Simulation summary

[HSE06 on r2SCAN+rVV10 geometries] bilayer of boron phosphide on MoSSe (Se-Mo-S from the bottom) in AbA Bc stacking, anion positions in capital letters, lowest plane first, strained to remove the lattice mismatch (remark: not checked against measurements): calculated E_g = 1.3 eV
[ωB97M-V/SMD//B3LYP-D4 with no outer waters and a literature proton hydration energy] aqueous equilibrium [Co(C10H12N2O8)(H2O)]²⁻ ⇌ [Co(C10H12N2O8)(OH)]³⁻ + H⁺, ligand, in any protonation state: ethylenediaminetetraacetate (remark: this method missed its lab check; the method's mean absolute error on like measurements is 4.1 log units): acid ionization constant (pK_a) at 25 °C = 17.1, ΔG°_rxn(25 °C) = 97.7 kJ/mol
[transition-state theory on rev-vdW-DF2//r2SCAN+rVV10] Si(111)-(2×2) in the adatom/rest-atom reconstruction, adsorbate-free, etch step NF3(g) → F (on 1 Si) + NF2 (on 1 Si) (NF3 breaking its N-F bond), in-plane supercell area: 1.54 nm2 (remark: not checked against measurements): log10 of the reaction rate per free site (s⁻¹) from the gas at 1 Torr and 25 °C = 1.3, log10 of the reaction rate per free site (s⁻¹) from the gas at 1 Torr and 250 °C = 1.9, log10 of the reaction rate per free site (s⁻¹) from the gas at 1 Torr and 600 °C = 2.4, log10 of the kinetic constant in s⁻¹ for the adsorbed molecule passing over the barrier at 25 °C = 8.7, log10 of the kinetic constant in s⁻¹ for the adsorbed molecule passing over the barrier at 250 °C = 10.1
[DD-PBE0 on HSE06 geometries] ordered Hf₀.₅Zr₀.₅O₂ (Pc), Mg-Ti pair (Mg_Hf–Ti_Hf), polar orthorhombic phase, Hf and Zr in alternate (001) planes, charge -1, spin 1/2, about C1 symmetry, nucleus: Ti with 7 O at 1.78 to 2.57 Å, part of the defect, 3.8 Å from the atom with the most spin (remark: this charge is never the stable one): integrated spin magnetization in the atom's Voronoi volume = 0.000 electrons
[harmonic transition-state theory on r2SCAN+rVV10//rev-vdW-DF2] HCOOH* → CHOH* + O* on EtCp-precovered Rh(211) (1.7 EtCp/nm²), periodic surface cell of 1.78 square nanometres (remark: the same calculation in rev-vdW-DF2 missed its lab check on clean surfaces' barriers; the slab's lower magnetic state isn't used): base-10 logarithm of the forward reaction rate constant in s⁻¹ at 200 °C = 2.8, base-10 logarithm of the forward reaction rate constant in s⁻¹ at 300 °C = 4.3, base-10 logarithm of the forward reaction rate constant in s⁻¹ at 400 °C = 5.5, base-10 logarithm of the per-site reverse rate constant in s⁻¹ at 300 °C and unit coverages = 1.5
[rev-vdW-DF2//r2SCAN+rVV10] WS₂ in monolayer form, etch step O3(g) → O (on 1 S) + O2 (near the surface, with no covalent bond to it) (O3 breaking its O-O bond), in-plane supercell area: 1.39 nm2 (remark: not checked against measurements): E_ads of the reactant prior to reaction (more negative = stronger binding) = -0.25 eV
[PBEsol on HSE06 geometries] B4 zinc monoxide, Li-Na pair (Li_Zn–Na_Zn), charge -1, spin 1/2, about C1 symmetry, nucleus: Zn with 4 O at 1.94 to 2.01 Å, 2.01 Å from the atom with the most spin: quadrupole coupling constant of ⁶⁷Zn = 6.15 MHz, integrated spin magnetization in the atom's Voronoi volume = 0.017 electrons
[LAK on r2SCAN geometries] amorphous oxide with a metal composition of In:Ga:Zn = 5:1:3, Ga atom (bonded to 4 O; to 5 O without the defect; 3.56 Å from the defect) at an O vacancy holding one H (charge -1; as H on metal; the missing O was bonded to 2 In and 2 Zn; nearest metals In at 1.7 Å, In at 2.0 Å, Zn at 2.3 Å, Zn at 2.9 Å and Ga at 3.6 Å) (remark: such values missed their lab check; a learned potential made the glass; it may ionize in a larger cell; metals trap two of the electrons, and in HSE06 such forms are almost never as stable as charge +1): ⁷¹Ga C_Q = 9.1 MHz
[HSE06 band edges on the r2SCAN+rVV10 line-up] (0001)-oriented wurtzite-type Al₀.₈₆Sc₀.₁₄N between W-terminated WN(0001) electrodes at zero bias, 8 cation layers, cation-ordered alloy with the minority species in zigzag chains, NiAs-structured WN strained into lattice match with the film, sharp-interface monodomain model (remark: this method missed its lab check): φ_Bn at the interface where P points from the electrode into the film = 1.69 eV, electron barrier Φ_e at the interface with positive bound polarization charge = 2.44 eV, p-type SBH (polarization away from the interface) = 3.18 eV, hole Schottky barrier height with polarization pointing toward the interface = 2.42 eV
[CCSD(T)//ωB97X-D3(BJ)] gas-phase dissociative ionization e⁻ + InMe2(SiCl3) → InMe2⁺ + SiCl3 + 2 e⁻ (remark: not checked against measurements): thermochemical threshold at 0 K = 8.70 eV
[CCSD(T)//ωB97X-D3(BJ)] gas-phase reaction IrCl(CO)₃ + HI → IrI(CO)₃ + HCl (remark: the same calculation in ωB97M-V missed its lab check on transition metals' reaction enthalpies): enthalpy change of the reaction at 298 K = -40.7 kJ/mol
[PBEsol] 2H-tungsten(IV) selenide, Mo-P pair (Mo_W–P_Se), 2H polytype, at the measured lattice, charge -1, Cs symmetry, local vibrational mode: the 3rd highest of 4: harmonic wavenumber ν̃ = 330 cm^-1